Calculations on cubic CsKAgLaCl6 (space group F-43m, no. 216) with r2SCAN+rVV10 yield a mean electron effective mass of 0.61 m_e.

With DFT (PBEsol), we obtain for monoclinic GeSi2N4 (space group P21/m, no. 11) (at 5 GPa) (remark: doubtful) a mean electron effective mass of 0.43 m_e.

Calculations on monoclinic ordered In0.25Al0.75N (space group Cm, no. 8) with SCAN yield a mean electron effective mass of 0.26 m_e.

Calculations on rhombohedral LaScO3 (space group R-3c, no. 167) with DFT (LDA) yield a mean electron effective mass of 1.06 m_e.

With DFT (LDA), we obtain for hexagonal WSSe (space group P-6m2, no. 187) (remark: doubtful) a mean electron effective mass of 0.46 m_e.

Calculations on trigonal ScGe2SbSe5 (space group P3m1, no. 156) with DFT (LDA) yield a mean electron effective mass of 0.58 m_e.

In the lab, unstrained SnO2 (P42/mnm) shows an electron mass of 0.3 m_e (density-of-states). With DFT (r2SCAN), we obtain for anatase-type SnO2 (-1.2% biaxial strain in the (001) plane) a mean electron effective mass of 0.24 m_e.

Calculations on In3AlN4 (space group Pm) (-0.75% biaxial strain in the (100) plane) with r2SCAN+D4 yield a mean electron effective mass of 0.11 m_e.

With optB88-vdW, we obtain for orthorhombic SrH2 (space group Pnma, no. 62) (on the lattice of BaH2) a mean electron effective mass of 0.67 m_e.

Calculations on monoclinic Pb3ZrTi2O9 (space group Pm, no. 6) (-0.8% biaxial strain in the (010) plane) with PBE+U yield a mean electron effective mass of 0.34 m_e.

With LAK, we obtain for monoclinic Pb4SSe2Te (space group Pm, no. 6) a mean electron effective mass of 0.37 m_e.

Calculations on rhombohedral ordered InTe0.5Se0.5 (space group R3m, no. 160) with r2SCAN+D3(BJ) yield a mean electron effective mass of 0.11 m_e.

With DFT (LDA), we obtain for orthorhombic ordered Hf0.25Ti0.75O2 (space group C222, no. 21) (+2.4% uniaxial strain along [010]) a mean electron effective mass of 0.66 m_e.

Calculations on cubic ordered Sc0.75Al0.25N (space group P-43m, no. 215) (+0.75% uniaxial strain along [110]) with GLLB-SC yield a mean electron effective mass of 0.44 m_e.

Calculations on a 2D sheet of MoS2 (-1.2% biaxial strain in its plane) with non-SCC DFTB+LJ (tight binding) yield a mean electron effective mass of 0.61 m_e.

With DFT (PBEsol), we obtain for tetragonal Ba2TiZrO6 (space group P4/mmm, no. 123) a mean electron effective mass of 0.59 m_e.